DFT results

Calculations on Cl migration by the vacancy mechanism in rhombohedral LaAlO3 (space group R-3c) (path: the lowest for long-range travel, on O's site, paired with a vacancy of O, charge +3) with r2SCAN (remark: rough, as the host's stress is far from linear; the pair may not be bound; a rival form or path lies close; an unconfirmed saddle; it may have changed its form; not checked against measurements) yield a migration energy at +1% strain under uniaxial stress along [100], most favorable orientation of 1.068 eV.